Simulation summary

FeSi-type RuGe was studied in DFT (PBEsol), where its E_f equals -0.3 eV/atom.
hexagonal Si3N4 (silicon nitride) in P6_3/m, No. 176 (at 20 GPa, starting from the P63/m structure) was studied in DFT (PBE), where its relative enthalpy ΔH vs. the I-43d polymorph equals 2.12 meV/atom.